DFT results

Q: What does HSE06 on r2SCAN+rVV10 geometries give for wurtzite-structure AlN containing 8.33 at.% lithium and 8.33 at.% tantalum relative to total cations (stress-free, one quasi-random Al40Li4Ta4N48 cell, lowest unconstrained path found for polarization reversal in 48 formula units)?
A: The theoretical band-gap energy (at the transition state) is 2.11 eV.

Q: What does DD-RSH-CAM + a hydrogenic model with r2SCAN's band mass give for interstitial Al in Ge4SeS3 (space group P-1) (an ordered alloy) (remark: a lower state may be missing; this method missed its lab check)?
A: The (1+/0) CTL above the VBM is 1.54 eV and the (1+/0) CTL below the CBM is 0.03 eV.

Q: What does optB86b-vdW on r2SCAN geometries give for hafnium diffusion by exchange with a vacancy in Au (space group Fm-3m) (on Au's site, paired with a vacancy of Au) (remark: not checked against measurements)?
A: The migration barrier in all three dimensions is 1.46 eV, the maximum saddle-point energy of the dopant-moving jumps, with the lowest dopant–vacancy pair as zero is 1.46 eV and the solute–vacancy binding enthalpy at 0 K (positive when the pair is bound) is 0.05 eV.

Task: estimate the DD-PBE0 on HSE06 geometries result for the (Ga<sub>Zr</sub> + F<sub>O</sub>) complex in m-ZrO<sub>2</sub> (charge +1, spin 1/2, on the O site with 3 Zr at a mean 2.09 Å, about C1 symmetry, nucleus: Zr with 7 O at 2.03 to 2.30 Å, 2.3 Å from the atom with the most spin) (remark: a lower, rearranged state exists).
Answer: C<sub>Q</sub>(⁹¹Zr) -29.6 MHz and N↑ − N↓ in the atom's Voronoi cell -0.010 electrons

Task: estimate the LAK on r2SCAN geometries result for an O atom (bonded to 1 In, 1 Ga and 2 Zn at 1.96 to 2.13 Å) in amorphous In-Ga-Zn oxide (In:Ga:Zn = 1:3:6) (defect-free, quenched sample 5) (remark: such values missed their lab check; a learned potential made the glass).
Answer: C_Q (e²qQ/h) of ¹⁷O 2.00 MHz

Task: estimate the r²SCAN result for Ce<sub>Ga</sub> in gallium aluminum nitride (GaAl<sub>7</sub>N<sub>8</sub>) (space group Cm) (an ordered alloy).
Answer: number of unpaired electrons in the +1 charge state 0.0, number of unpaired electrons in the 0 charge state 1 and μ_Ce in the PAW sphere at defect charge state q = 0 0.85 Bohr magnetons

Q: What does r²SCAN give for Ge-substituted cubic BN (F-43m) ([Ge] = 2.7×10²¹ cm⁻³, 3.12% of N sites) (periodic array of neutral dopants, at the undoped r2SCAN lattice, site symmetry 3m, no spin-orbit coupling) (remark: not checked against measurements; another form is close in energy, and other methods may prefer it)?
A: The energy shift on doping of the lowest component of the split valence band maximum in the majority-spin channel is -0.462 eV, the share of the majority-spin VBM spectral weight carried by the lowest split level is 22 %, the energy shift on doping of the second-lowest component of the split valence band maximum in the majority-spin channel is -0.417 eV, the majority-spin spectral weight of the second-lowest level of the split valence band edge is 49 %, the change in energy on doping of the third-lowest level split from the valence band edge, majority spin is 1.611 eV and the percentage spectral weight of the third-lowest split VBM level, majority-spin channel is 10 %.

Task: estimate the TASK result for a missing C atom near the SiO<sub>2</sub>/4H-SiC(1-100) interface (5.6 Å into the 4H-SiC from interface 2, at a site bonded to 4 Si) (remark: one site in one model; the same calculation in HSE06 missed its lab check).
Answer: effective electron correlation energy, U_eff, of the defect in charge state +1 0.10 eV, effective electron correlation energy, U_eff, of the defect in charge state 0 1.02 eV and effective electron correlation energy, U_eff, of the defect in charge state -1 -0.13 eV

Task: estimate the r2SCAN ΔSCF result for the metal atom (of those within 4 Å) whose 1s level changes most at interstitial H (charge +1) in a-In–Ga–Zn–O with cation ratio In:Ga:Zn = 2:1:2 (remark: not checked against measurements; a learned potential made the glass; some sites include a lasting rearrangement of the glass).
Answer: intersite spread in the chemical shift of the In 3d photoelectron binding energy (1σ, restricted to the 12 sites where that atom is In) 0.24 eV

Task: estimate the PBEsol on rescaled r2SCAN geometries result for a suspended (010)-oriented film, 0.39 nm in thickness, of intermetallic Cu<sub>3</sub>Al (space group Pmmn) (with the a axis shorter than b, 3 atomic layers, both faces Al/Cu-terminated, 300 K, current along [001]) (remark: not checked against measurements).
Answer: ballistic conductance per unit width at E − E<sub>F</sub> = -0.2 eV 5.24 G₀/nm, ballistic conductance per unit width at E − E<sub>F</sub> = -0.1 eV 4.78 G₀/nm, ballistic conductance per unit width at E − E<sub>F</sub> = +0.1 eV 3.76 G₀/nm and ballistic conductance per unit width at E − E<sub>F</sub> = +0.2 eV 3.15 G₀/nm

Q: What does ωB97M-V/C-PCM//B3LYP-D4 give for the breaking of the Ga-N bond in a cluster model of GaN, GaCl<sub>2</sub>(H<sub>2</sub>O)-NH<sub>2</sub>, on reaction with HCl in the aqueous phase (3 further explicit waters, etchant at 1 mol/L, its parts already together, a path on which the metal first binds the new group) (remark: this method missed its lab check; the change with temperature is unreliable; the metal has fewer neighbors than in many solids, so may react far more easily than its film; the metal may hold too few waters; ωB97M-V's barriers on metals are below measured ones)?
A: The log10(k<sub>Eyring</sub>/s⁻¹) per bond at 80 °C with 1 mol/L pre-associated etchant is 6.8.

Task: estimate the r2SCAN with HSE06 band edges + a polaron self-interaction correction result for Li<sub>Sr</sub> in ferroelectric SrBi<sub>2</sub>Ta<sub>2</sub>O<sub>9</sub> (remark: a charge may not be stable; the host's gap is unsure; the carriers probably lie mostly on the host's atoms; this method missed its lab check).
Answer: (0/1-) CTL above the VBM 0.84 eV and (0/1-) CTL below the CBM 2.93 eV

Task: estimate the r2SCAN+rVV10 result for the etch step (*O)2SiF2 + Cl2(g) → (*O)SiClF2 + *OCl (Cl2 breaking the Si-O back bond; once the site has reacted with 1 HF) on a-SiO<sub>2</sub> (1.4 free OH nm⁻²) (at the Si that starts bonded to F at 1.58, F at 1.58, O at 1.59 and O at 1.61 Å, whose 1.61 Å bond breaks, 1.45 nm² cell) (remark: not checked against measurements; one patch of a glass that a learned potential made; one site of one small amorphous model; other bonds change too; the surface is metastable, as it has a lower form).
Answer: relative energy of the product (separated reactants = 0) 0.53 eV

Q: What does r2SCAN+rVV10 give for a loss peak (mostly the O-H stretch of OH bonded to three Zn) in the infrared difference spectrum (after less before, reacting groups only, field normal to the surface, 20 cm-1 line width) of the step O-H* + HfCl4 → O-HfCl3* + HCl on hydroxylated w-ZnO(0001) with a bridging OH density of 5.6 nm⁻² (1.1 nm² cell) (remark: such values missed their lab check in r2SCAN+rVV10; the slab has an unscreened polarization field; the product may have lower forms)?
A: The harm. freq. is 3795 1/cm.

Q: What does B2GP-PLYP-D3(BJ)//ωB97X-D3(BJ) give for the gas-phase dissociative electron attachment e⁻ + CrCp(OH) → Cr(OH) + Cp⁻ (remark: not checked against measurements)?
A: The reaction threshold energy from thermochemistry at 0 K is 1.55 eV.

Task: estimate the r²SCAN result for a Ga atom (neighbours O at 1.80, 1.80 and 1.85 Å; nearest metal Ga at 3.18 Å; 1.88 Å from the defect) at an O vacancy with one H 3.7 Å away (charge 0; as H on metal; the missing O was bonded to 3 Ga; the metals nearest to the vacant site are Ga at 1.8 Å, Ga at 1.9 Å, In at 2.7 Å, Ga at 2.9 Å and Ga at 3.8 Å) in amorphous In-Ga oxide (In:Ga = 1:2) (remark: not checked against measurements; a learned potential made the glass; this method's Ga and In couplings were 30 to 70% too small in two measured radicals; the isotropic part lacks core polarization; this form is never the stable one in HSE06).
Answer: isotropic component of the ⁶⁹Ga hyperfine coupling tensor 287 MHz, ⁶⁹Ga hyperfine tensor principal component with the smallest absolute value 268 MHz, intermediate-magnitude principal value of the ⁶⁹Ga hyperfine tensor 270 MHz and largest-magnitude ⁶⁹Ga A-tensor principal component 322 MHz